Calculated properties

orthorhombic AuNi2Ba2 in Immm | r²SCAN | states at Fermi level with spin-orbit coupling 0.66 per eV per atom
rhombohedral Au2PtRhBa6 in R3 | r²SCAN | states at Fermi level with spin-orbit coupling 0.68 per eV per atom
orthorhombic Ir3Mg2Si in Cmmm | r²SCAN | states at Fermi level with spin-orbit coupling 0.18 per eV per atom | cohesive energy with spin-orbit coupling 5.12 eV/atom
tetragonal Bi2NiY in P4/nmm | r²SCAN | states at Fermi level with spin-orbit coupling 0.55 per eV per atom
tetragonal Zn2AuY5 in I4/mcm | r²SCAN | states at Fermi level with spin-orbit coupling 0.99 per eV per atom
TaNi6Zn in P4/mmm | r²SCAN | states at Fermi level with spin-orbit coupling 0.52 per eV per atom | cohesive energy with spin-orbit coupling 4.82 eV/atom
Na2HgPb in Cmcm | r²SCAN | states at Fermi level with spin-orbit coupling 0.18 per eV per atom
orthorhombic ZnIr2RuMg2Y3 in Amm2 | r²SCAN | states at Fermi level with spin-orbit coupling 0.33 per eV per atom | cohesive energy with spin-orbit coupling 4.55 eV/atom
hexagonal InIrHf in P-62m | r²SCAN | states at Fermi level with spin-orbit coupling 0.23 per eV per atom
tetragonal AlTiHf2N in P4/mmm | r²SCAN | states at Fermi level with spin-orbit coupling 0.32 per eV per atom | cohesive energy with spin-orbit coupling 5.97 eV/atom
rhombohedral HfNp3Rb4S8 in R-3m | r²SCAN+rVV10 | states at Fermi level with spin-orbit coupling 0.24 per eV per atom
Ta4FeAl in P4/mcc | r²SCAN | states at Fermi level with spin-orbit coupling 0.67 per eV per atom | cohesive energy with spin-orbit coupling 6.49 eV/atom
TaNb5Mo6 in Immm | r²SCAN | states at Fermi level with spin-orbit coupling 0.56 per eV per atom
orthorhombic SnNi2Ca2 in Immm | r²SCAN | states at Fermi level with spin-orbit coupling 0.64 per eV per atom
orthorhombic OsIrBaO6 in Imma | r²SCAN | states at Fermi level with spin-orbit coupling 0.40 per eV per atom
monoclinic La6Ge2SbSe3 in C2/m | r²SCAN+rVV10 | states at Fermi level with spin-orbit coupling 0.22 per eV per atom
monoclinic Ir3YP2 in C2/m | r²SCAN | states at Fermi level with spin-orbit coupling 0.21 per eV per atom | cohesive energy with spin-orbit coupling 5.95 eV/atom
monoclinic Zn4AuPt in C2/m | r²SCAN | states at Fermi level with spin-orbit coupling 0.30 per eV per atom
orthorhombic Zn4Au3Pd in Pmma | r²SCAN | states at Fermi level with spin-orbit coupling 0.27 per eV per atom
orthorhombic Ir2Mg5Sr in Immm | r²SCAN | states at Fermi level with spin-orbit coupling 0.38 per eV per atom
orthorhombic Ti2ZrSb in Cmcm | r²SCAN | states at Fermi level with spin-orbit coupling 0.51 per eV per atom
PaHI2 in P63/mmc | r²SCAN+rVV10 | states at Fermi level with spin-orbit coupling 0.06 per eV per atom
tetragonal RhMoTa4 in P4/mmm | r²SCAN | states at Fermi level with spin-orbit coupling 0.55 per eV per atom
tetragonal GaIr2CaSi in P4/nmm | r²SCAN | states at Fermi level with spin-orbit coupling 0.31 per eV per atom
ScTi2Sb in Cmcm | r²SCAN | states at Fermi level with spin-orbit coupling 0.86 per eV per atom
tetragonal PtFeP in P4/nmm | r²SCAN | states at Fermi level with spin-orbit coupling 0.41 per eV per atom | cohesive energy with spin-orbit coupling 4.64 eV/atom
tetragonal Sn4Sc10N3 in I4/mmm | r²SCAN | states at Fermi level with spin-orbit coupling 0.60 per eV per atom
rhombohedral Co3Ta in R-3m | r²SCAN | states at Fermi level with spin-orbit coupling 0.75 per eV per atom | cohesive energy with spin-orbit coupling 5.44 eV/atom
monoclinic CuAcLaSe4 in P2_1/m | r²SCAN+rVV10 | states at Fermi level with spin-orbit coupling 0.08 per eV per atom
tetragonal ZnWTi in P4/nmm | r²SCAN | states at Fermi level with spin-orbit coupling 0.72 per eV per atom | cohesive energy with spin-orbit coupling 4.63 eV/atom
orthorhombic Ga2Ta4C in Pbam | r²SCAN | states at Fermi level with spin-orbit coupling 0.40 per eV per atom
tetragonal InZrHf2C in P4/mmm | r²SCAN | states at Fermi level with spin-orbit coupling 0.48 per eV per atom